According to DFT-r2SCAN, an O atom (bonded to 1 In and 2 Ga; 3.99 Å from the defect) at interstitial H (charge -1; as a hydroxyl; nearest metals Ga at 2.4 Å, Ga at 2.4 Å, In at 2.8 Å, Ga at 2.9 Å and Ga at 3.0 Å) in amorphous indium gallium zinc oxide with an atomic ratio of In:Ga:Zn = 1:2:1 (remark: such values missed their lab check; a learned potential made the glass; it may ionize in a larger cell; metals trap two of the electrons, and in HSE06 such forms are almost never as stable as charge +1; includes a lasting rearrangement of the glass) has a quadrupole coupling C_Q of ¹⁷O of 5.14 MHz and a field-gradient asymmetry η of 0.34.
According to HSE06 on r²SCAN geometries, an O atom (bonded to 2 In and 2 Zn; to 2 In and 1 Zn without the defect; 2.66 Å from the defect) at an O vacancy with one H 3.4 Å away (charge -1; as H on metal; the missing O was bonded to 3 In and 1 Zn; the metals nearest to the vacant site are Ga at 1.6 Å, In at 1.7 Å, In at 2.4 Å, Zn at 3.0 Å and In at 3.6 Å) in amorphous In-Ga-Zn oxide (In:Ga:Zn = 2:1:1) (remark: such values missed their lab check; a learned potential made the glass; metals trap two of the electrons, and in HSE06 such forms are almost never as stable as charge +1) has a quadrupole coupling C_Q of ¹⁷O of -3.05 MHz.
At the DFT-r2SCAN level, an O atom (bonded to 2 Ga and 1 Zn; to 2 Ga and 2 Zn without the defect; 2.56 Å from the defect) at interstitial H (charge -1; as a hydroxyl; nearest metals Ga at 2.5 Å, Zn at 2.5 Å, Zn at 2.5 Å, Zn at 2.6 Å and Ga at 2.7 Å) in a-Ga-Zn-O (cation ratio Ga:Zn = 2:1) (remark: such values missed their lab check; a learned potential made the glass; metals trap two of the electrons; includes a lasting rearrangement of the glass) shows a quadrupole coupling C_Q of ¹⁷O of 4.17 MHz and a field-gradient asymmetry η of 0.34.
According to DFT-r2SCAN, an O atom (bonded to 2 Ga and 1 Zn; 2.61 Å from the defect) at interstitial H (charge -1; as H on metal; nearest metals Ga at 1.5 Å, Ga at 2.4 Å, Ga at 2.6 Å, Ga at 3.0 Å and Ga at 3.1 Å) in a-Ga-Zn-O (cation ratio Ga:Zn = 5:1) (remark: such values missed their lab check; a learned potential made the glass; usually not the lowest form at this charge) has a quadrupole coupling C_Q of ¹⁷O of 5.11 MHz and a field-gradient asymmetry η of 0.44.
At the DFT-r2SCAN level, an O atom (bonded to 1 Ga and 2 Zn; 3.68 Å from the defect) at interstitial H (charge +1; as a hydroxyl; nearest metals Zn at 2.4 Å, Ga at 2.4 Å, Zn at 2.4 Å, Ga at 2.6 Å and Zn at 3.0 Å) in amorphous Ga-Zn oxide (Ga:Zn = 1:1) (remark: such values missed their lab check; a learned potential made the glass) shows a quadrupole coupling C_Q of ¹⁷O of 5.31 MHz and a field-gradient asymmetry η of 0.34.
According to DFT-r2SCAN, an O atom (bonded to 4 Zn; 2.66 Å from the defect) at interstitial H (charge +1; as a hydroxyl; nearest metals Zn at 2.4 Å, Zn at 2.4 Å, Zn at 2.5 Å, In at 2.7 Å and Zn at 2.7 Å) in a-In-Zn-O (cation ratio In:Zn = 1:5) (remark: such values missed their lab check; a learned potential made the glass) has a quadrupole coupling C_Q of ¹⁷O of 2.56 MHz and a field-gradient asymmetry η of 0.11.
According to HSE06 on r²SCAN geometries, an O atom (bonded to 3 Ga and 1 Zn at 1.87 to 2.23 Å) in a-Ga-Zn-O (cation ratio Ga:Zn = 1:2) (defect-free, melt-quenched sample 6) (remark: such values missed their lab check; a learned potential made the glass) has a quadrupole coupling C_Q of ¹⁷O of 3.72 MHz.
According to HSE06 on r²SCAN geometries, an O atom (bonded to 3 In and 1 Ga at 1.83 to 2.36 Å) in amorphous In-Ga oxide (In:Ga = 2:1) (defect-free, quenched sample 7) (remark: such values missed their lab check; a learned potential made the glass) has a quadrupole coupling C_Q of ¹⁷O of 4.31 MHz.
According to HSE06 on r²SCAN geometries, an O atom (bonded to 2 In and 1 Ga at 1.87 to 2.11 Å) in a-In-Ga-O (cation ratio In:Ga = 1:2) (defect-free, melt-quenched sample 8) (remark: such values missed their lab check; a learned potential made the glass) has a quadrupole coupling C_Q of ¹⁷O of 5.69 MHz.
At the HSE06 on r²SCAN geometries level, an O atom (bonded to 1 In, 1 Ga and 1 Zn at 1.84 to 2.09 Å) in amorphous indium gallium zinc oxide with an atomic ratio of In:Ga:Zn = 2:1:3 (defect-free, melt-quenched sample 6) (remark: such values missed their lab check; a learned potential made the glass) shows a quadrupole coupling C_Q of ¹⁷O of 4.56 MHz.
At the DFT-r2SCAN level, an O atom (bonded to 3 In and 1 Zn at 2.05 to 2.26 Å) in a-In-Zn-O (cation ratio In:Zn = 2:1) (defect-free, melt-quenched sample 7) (remark: such values missed their lab check; a learned potential made the glass) shows a quadrupole coupling C_Q of ¹⁷O of 3.54 MHz and a field-gradient asymmetry η of 0.38.
At the DFT-r2SCAN level, an O atom (bonded to 3 In; 3.90 Å from the defect) at interstitial H (charge -1; as H on metal; nearest metals In at 1.8 Å, In at 2.1 Å, In at 3.1 Å, Ga at 3.3 Å and Ga at 3.3 Å) in amorphous In-Ga oxide (In:Ga = 1:1) (remark: such values missed their lab check; a learned potential made the glass; usually not the lowest form at this charge; includes a lasting rearrangement of the glass) shows a quadrupole coupling C_Q of ¹⁷O of 4.12 MHz and a field-gradient asymmetry η of 0.27.
According to DFT-r2SCAN, an O atom (bonded to 1 In, 1 Ga and 2 Zn; 2.89 Å from the defect) at interstitial H (charge -1; as a hydroxyl; nearest metals Zn at 2.6 Å, Zn at 2.6 Å, Zn at 2.6 Å, Ga at 2.6 Å and Zn at 2.8 Å) in amorphous indium gallium zinc oxide with an atomic ratio of In:Ga:Zn = 1:3:6 (remark: such values missed their lab check; a learned potential made the glass; it may ionize in a larger cell; metals trap two of the electrons, and in HSE06 such forms are almost never as stable as charge +1; includes a lasting rearrangement of the glass) has a quadrupole coupling C_Q of ¹⁷O of 2.21 MHz and a field-gradient asymmetry η of 0.06.
According to HSE06 on r²SCAN geometries, an O atom (bonded to 1 In and 2 Ga at 1.92 to 2.04 Å) in amorphous indium gallium zinc oxide with an atomic ratio of In:Ga:Zn = 1:4:1 (defect-free, melt-quenched sample 6) (remark: such values missed their lab check; a learned potential made the glass) has a quadrupole coupling C_Q of ¹⁷O of 4.43 MHz.
At the HSE06 on r²SCAN geometries level, an O atom (bonded to 1 In and 2 Zn; 3.66 Å from the defect) at an O vacancy holding one H (charge +1; as H on metal; the missing O was bonded to 2 In, 1 Ga and 1 Zn; nearest metals Ga at 1.9 Å, In at 2.3 Å, Zn at 2.5 Å, In at 2.7 Å and In at 3.9 Å) in amorphous indium gallium zinc oxide with an atomic ratio of In:Ga:Zn = 4:1:1 (remark: such values missed their lab check; a learned potential made the glass) shows a quadrupole coupling C_Q of ¹⁷O of 5.40 MHz.
At the LAK on r²SCAN geometries level, an O atom (bonded to 1 In and 3 Zn; 3.65 Å from the defect) at interstitial H (charge +1; as a hydroxyl; nearest metals Zn at 2.5 Å, Zn at 2.5 Å, Zn at 2.7 Å, Zn at 2.7 Å and In at 2.8 Å) in amorphous In-Zn oxide (In:Zn = 1:2) (remark: such values missed their lab check; a learned potential made the glass) shows a quadrupole coupling C_Q of ¹⁷O of -2.14 MHz.
At the DFT-r2SCAN level, an O atom (bonded to 1 In, 1 Ga and 2 Zn at 1.87 to 2.19 Å) in amorphous indium gallium zinc oxide with an atomic ratio of In:Ga:Zn = 2:3:1 (defect-free, melt-quenched sample 3) (remark: such values missed their lab check; a learned potential made the glass) shows a quadrupole coupling C_Q of ¹⁷O of 2.43 MHz and a field-gradient asymmetry η of 0.43.
At the HSE06 on r²SCAN geometries level, an O atom (bonded to 4 In at 2.10 to 2.54 Å) in a-In-Zn-O (cation ratio In:Zn = 5:1) (defect-free, melt-quenched sample 4) (remark: such values missed their lab check; a learned potential made the glass) shows a quadrupole coupling C_Q of ¹⁷O of -2.49 MHz.
At the LAK on r²SCAN geometries level, an O atom (bonded to 4 In; 3.65 Å from the defect) at an O vacancy (charge 0; the missing O was bonded to 3 In; nearest metals In at 1.9 Å, In at 2.0 Å, In at 2.3 Å, In at 2.5 Å and In at 3.4 Å) in amorphous In2O3 (a-In2O3) (remark: such values missed their lab check; a learned potential made the glass; it may ionize in a larger cell; includes a lasting rearrangement of the glass; the sign means little, as η is near 1) shows a quadrupole coupling C_Q of ¹⁷O of 1.81 MHz.
According to HSE06 on r²SCAN geometries, an O atom (bonded to 1 In and 2 Ga; 3.83 Å from the defect) at an O vacancy holding one H (charge +1; as H on metal; the missing O was bonded to 3 Ga; nearest metals Ga at 1.8 Å, Ga at 2.0 Å, Ga at 2.1 Å, Ga at 3.1 Å and Ga at 3.6 Å) in a-In-Ga-O (cation ratio In:Ga = 1:5) (remark: such values missed their lab check; a learned potential made the glass) has a quadrupole coupling C_Q of ¹⁷O of 4.95 MHz.
At the HSE06 on r²SCAN geometries level, an O atom (bonded to 3 In and 1 Ga; 3.73 Å from the defect) at an O vacancy with one H 2.9 Å away (charge -1; as H on metal; the missing O was bonded to 2 In, 1 Ga and 1 Zn; the metals nearest to the vacant site are Ga at 1.4 Å, In at 2.0 Å, In at 2.2 Å, Zn at 2.4 Å and Ga at 3.2 Å) in amorphous indium gallium zinc oxide with an atomic ratio of In:Ga:Zn = 3:1:1 (remark: such values missed their lab check; a learned potential made the glass; the structure isn't a minimum in HSE06; it may ionize in a larger cell; metals trap two of the electrons, and in HSE06 such forms are almost never as stable as charge +1) shows a quadrupole coupling C_Q of ¹⁷O of -2.24 MHz.
At the HSE06 on r²SCAN geometries level, an O atom (bonded to 2 In, 1 Ga and 1 Zn; 3.36 Å from the defect) at an O vacancy holding one H (charge -1; as H on metal; the missing O was bonded to 2 Ga and 1 Zn; nearest metals Ga at 1.4 Å, Zn at 1.9 Å, Ga at 2.3 Å, Ga at 3.0 Å and Zn at 3.4 Å) in amorphous InGaZnO4 (remark: such values missed their lab check; a learned potential made the glass; it may ionize in a larger cell; metals trap two of the electrons, and in HSE06 such forms are almost never as stable as charge +1) shows a quadrupole coupling C_Q of ¹⁷O of 2.74 MHz.
At the DFT-r2SCAN level, an O atom (bonded to 1 In and 2 Ga; 3.14 Å from the defect) at an O vacancy holding one H (charge -1; as H on metal; the missing O was bonded to 1 In, 1 Ga and 1 Zn; nearest metals Zn at 1.9 Å, Ga at 1.9 Å, In at 2.2 Å, Ga at 3.2 Å and In at 3.7 Å) in amorphous indium gallium zinc oxide with an atomic ratio of In:Ga:Zn = 3:2:1 (remark: such values missed their lab check; a learned potential made the glass; metals trap two of the electrons, and in HSE06 such forms are almost never as stable as charge +1) shows a quadrupole coupling C_Q of ¹⁷O of 5.01 MHz and a field-gradient asymmetry η of 0.64.
According to LAK on r²SCAN geometries, an O atom (bonded to 3 In and 1 Zn; 3.84 Å from the defect) at interstitial H (charge +1; as a hydroxyl; nearest metals In at 2.4 Å, Zn at 2.4 Å, In at 2.7 Å, Zn at 2.7 Å and In at 2.7 Å) in a-In-Zn-O (cation ratio In:Zn = 1:1) (remark: such values missed their lab check; a learned potential made the glass) has a quadrupole coupling C_Q of ¹⁷O of 2.38 MHz.
According to LAK on r²SCAN geometries, an O atom (bonded to 4 In; 3.20 Å from the defect) at an O vacancy holding two H (charge +2; as one H on metal and a hydroxyl; the missing O was bonded to 4 In; nearest metals In at 2.2 Å, In at 2.2 Å, In at 2.2 Å, In at 2.7 Å and In at 3.8 Å) in amorphous In-Ga oxide (In:Ga = 3:1) (remark: such values missed their lab check; a learned potential made the glass) has a quadrupole coupling C_Q of ¹⁷O of -2.28 MHz.
At the HSE06 on r²SCAN geometries level, an O atom (bonded to 2 In and 2 Zn; 2.97 Å from the defect) at an O vacancy holding one H (charge -1; as H on metal; the missing O was bonded to 4 Zn; nearest metals Zn at 1.8 Å, Zn at 1.9 Å, Zn at 2.1 Å, Zn at 2.1 Å and Ga at 3.5 Å) in amorphous indium gallium zinc oxide with an atomic ratio of In:Ga:Zn = 5:1:6 (remark: such values missed their lab check; a learned potential made the glass; it may ionize in a larger cell; metals trap two of the electrons, and in HSE06 such forms are almost never as stable as charge +1) shows a quadrupole coupling C_Q of ¹⁷O of -1.71 MHz.
According to LAK on r²SCAN geometries, an O atom (bonded to 1 Ga and 2 Zn; 1.73 Å from the defect) at interstitial H (charge -1; as a hydroxyl; nearest metals Zn at 2.3 Å, Zn at 2.3 Å, Ga at 2.4 Å, Zn at 2.4 Å and Zn at 2.6 Å) in a-Ga-Zn-O (cation ratio Ga:Zn = 1:5) (remark: such values missed their lab check; a learned potential made the glass; it may ionize in a larger cell; metals trap two of the electrons, and in HSE06 such forms are almost never as stable as charge +1) has a quadrupole coupling C_Q of ¹⁷O of 3.90 MHz.
According to HSE06 on r²SCAN geometries, an O atom (bonded to 3 Ga; 2.74 Å from the defect) at an O vacancy (charge +2; the missing O was bonded to 3 Ga; nearest metals Ga at 2.1 Å, Ga at 2.2 Å, Ga at 3.0 Å, Ga at 3.1 Å and Ga at 3.3 Å) in amorphous Ga2O3 (a-Ga2O3) (remark: such values missed their lab check; a learned potential made the glass) has a quadrupole coupling C_Q of ¹⁷O of 4.46 MHz.
According to HSE06 on r²SCAN geometries, an O atom (bonded to 1 Ga and 2 Zn; 3.35 Å from the defect) at interstitial H (charge -1; as H on metal; nearest metals Zn at 1.6 Å, Ga at 1.8 Å, Zn at 2.9 Å, Ga at 3.0 Å and Ga at 3.3 Å) in amorphous indium gallium zinc oxide with an atomic ratio of In:Ga:Zn = 1:1:2 (remark: such values missed their lab check; a learned potential made the glass; usually not the lowest form at this charge; includes a lasting rearrangement of the glass) has a quadrupole coupling C_Q of ¹⁷O of -3.82 MHz.
At the LAK on r²SCAN geometries level, an O atom (bonded to 3 In and 1 Zn; 3.72 Å from the defect) at interstitial H (charge +1; as a hydroxyl; nearest metals Ga at 2.5 Å, In at 2.6 Å, In at 2.6 Å, In at 2.9 Å and In at 3.1 Å) in amorphous indium gallium zinc oxide with an atomic ratio of In:Ga:Zn = 5:1:3 (remark: such values missed their lab check; a learned potential made the glass) shows a quadrupole coupling C_Q of ¹⁷O of 1.49 MHz.
According to LAK on r²SCAN geometries, an O atom (bonded to 2 In and 1 Zn; to 2 In and 2 Zn without the defect; 2.67 Å from the defect) at an O vacancy holding two H (charge +2; as one H on metal and a hydroxyl; the missing O was bonded to 1 In, 1 Ga and 2 Zn; nearest metals Ga at 1.9 Å, Zn at 2.0 Å, In at 2.6 Å, Ga at 3.3 Å and Zn at 3.5 Å) in amorphous indium gallium zinc oxide with an atomic ratio of In:Ga:Zn = 1:1:4 (remark: such values missed their lab check; a learned potential made the glass; the structure isn't a minimum in HSE06) has a quadrupole coupling C_Q of ¹⁷O of 4.83 MHz.